Calculated properties

AuBi (P63/mmc, No. 194), (10-10) face, 7.9-Å-thick slab; hybrid DFT (HSE06); work function φ 3.86 eV
AgBiF4 (P4/mmm), (101) surface, 6.5 Å film; hybrid DFT (HSE06); calculated minimum direct energy gap 4.497 eV
Mg2ScPd2 (P-3m1), (0001) surface, 11.0 Å film; rev-vdW-DF2 (remark: doubtful: it includes the strain energy of another functional's geometry); γ_surf 0.85 J/m^2
ZrSnS3Se (Imm2, No. 44), V_Sn⁰, 24 atoms per supercell; MS2; calculated widest band gap in the vicinity of the Fermi level 0.350 eV; calculated highest occupied to lowest unoccupied eigenvalue gap 0.350 eV
TiHf2NbTe8 (P1); DFT-LDA; DOS within ~0.4 eV of EF 0.515 states/eV per atom
xifengite (Fe5Si3); DFT-LDA; DOS within ~0.4 eV of EF 1.049 states/eV per atom; spin polarization around the Fermi energy -28.21 %; largest local magnetic moment (spin contribution) 1.608 μ_B [measured: ordered moment 1.05 μB (D8_8 (Mn5Si3 type), for Fe, 0 K, 4d site)]
chalcopyrite magnesium silicon arsenide, Zn_Si, 1 out of 10; r2SCAN+rVV10 (remark: doubtful: it includes the strain energy of another functional's geometry); substitution energy E_sub 1.65 eV
B1 americium phosphide, (0 0 1) face, 8.4-Å-thick slab; DFT (PBEsol); nearest-neighbor distance averaged over all atoms 2.785 Å; separation of the film's two opposite outermost atomic planes 5.574 Å; shortest nearest-neighbor distance 2.783 Å
Sr5PbTe6 (P-31m, No. 162); SevenNet-l3i5 (machine-learned potential); E_form -1.50 eV/atom
Rh3Sn4, (100)-oriented slab, t ≈ 12 Å, outermost Rh atoms replaced with Cu; WC; DOS within ~0.2 eV of EF 0.597 states/eV per atom
iron indium sulfide (FeIn2S4) (I-42m, No. 121), (1 0 1) face, 9.9-Å-thick slab; DFT (r2SCAN) (remark: doubtful: it includes the strain energy of another functional's geometry); γ_surf 0.58 J/m^2
SrYAgSTe2 (Cmcm, No. 63), (0 1 0) face, 14.3-Å-thick slab; r2SCAN+D3(BJ); calculated energy gap 1.47 eV
Y6Rh5Cu (Cmmm); DFT (PBEsol); volume 19.5 Å^3/atom
TiGeO4 (I-4m2, No. 119), (1 0 0) face, 7.4-Å-thick slab; r2SCAN+SOC (remark: doubtful: it includes the strain energy of another functional's geometry); γ_surf 0.90 J/m^2
CaAu2GaAl (P4/nmm, No. 129), (1 0 0) face, 6.5-Å-thick slab; rev-vdW-DF2; work function φ 4.12 eV
Mn3Ir3Co3Pb2Si (Imm2, No. 44); DFT (r2SCAN); DOS within ~0.4 eV of EF 0.352 states/eV per atom; spin polarization around the Fermi energy 37.17 %; G_Hill 58.79 GPa; Hill-averaged Young's modulus 158.3 GPa; maximum zone-centre vibrational frequency of the computational cell 331.4 cm^-1; largest local magnetic moment (spin contribution) 3.768 μ_B
TiMnO4 (I-4m2, No. 119), (1 0 0) face, 5.6-Å-thick slab; hybrid DFT (HSE06); calculated energy gap 1.77 eV
Cd4GaP7 (P1, No. 1), intermediate defect pair; DFT (PBEsol); pairwise interaction energy ΔE_int (positive = repulsive) -0.215 eV
ZrNbMn4 (P-3m1, No. 164); MS1 (remark: doubtful); spin polarization around the Fermi energy -17.00 %; largest local magnetic moment (spin contribution) 3.000 μ_B
AgP3O8 (C2/m), (110) surface, 8.2 Å film; HISS; calculated minimum direct energy gap 6.086 eV
WPt2Cu (P4/mmm, No. 123); DFT (PBEsol); Debye temperature from elastic wave velocities 349.5 K
Zr4Co7Ge6 (Im-3m), Pb substituting for Ge, 1 in 12; PET-OMat-S (machine-learned potential); substitution energy E_sub 2.20 eV
Pd3Ni3In14 (R3m); r2SCAN-L; DOS within ~0.4 eV of EF 0.270 states/eV per atom
Pd2SnTe3Se3 (Cm, No. 8), V_Pd⁰ (site 1 of 2), 27 atoms per supercell; hybrid DFT (HSE06); DOS within ~0.4 eV of EF 0.373 states/eV per atom